AlSb$_{0.5}$As$_{0.5}$/Al$_{0.625}$In$_{0.375}$As grown on InP(001); HSE06+SOC; conduction band offset of the second layer with respect to the first layer: -0.234 eV; valence band offset of the first layer with respect to the second layer: 0.279 eV; calculated bandgap of the first layer: 1.566 eV; calculated bandgap of the second layer: 1.611 eV
FeCo(110) (Pm$\bar{3}$m) on top of Sb$_2$S$_3$(100) (Pnma); r2SCAN+rVV10 (remark: this method failed a lab check: work of separation); work of separation: 1.67 J m⁻²